Calculated properties

[r²SCAN] Gd5Y11O24 (P1, #1): Nv at 300 K = 2.7e+20 cm^-3, separation of the two highest valence bands in the VBM spin channel = 0.01 eV, separation of the valence-band edges of the two spin channels = 0.08 eV
[r2SCAN+U+rVV10] K2MnAuBr6 (I4/m): Nv at 300 K = 3.8e+19 cm^-3, separation of the two highest valence bands in the VBM spin channel = 0.93 eV, separation of the valence-band edges of the two spin channels = 0.16 eV
[r2SCAN+U] BaNiPdO4 (Imma): Nv at 300 K = 3.3e+19 cm^-3, separation of the two highest valence bands in the VBM spin channel = 0.13 eV, separation of the valence-band edges of the two spin channels = 0.56 eV
[r2SCAN+U] MnTi(PO4)2 (R3, #146): Nv at 300 K = 1.8e+21 cm^-3, separation of the two highest valence bands in the VBM spin channel = 0.00 eV, separation of the valence-band edges of the two spin channels = 1.27 eV